Calculations on a free-standing wurtzite (P6_3mc) AlN(0001) slab with 7 cation layers (2×2 cell, 3 OH⁻ on the positive face and 3 H⁺ on the negative face, 1 Lu substituting Al per 33 Å² cell, dopants in the outermost cation layer of the positive face) with r2SCAN+rVV10 (remark: not checked against measurements; includes a lasting rearrangement of the host) yield a mean change on doping in the bond vectors of cation layer 7, counted from the polarization's positive face of 0.00 Å.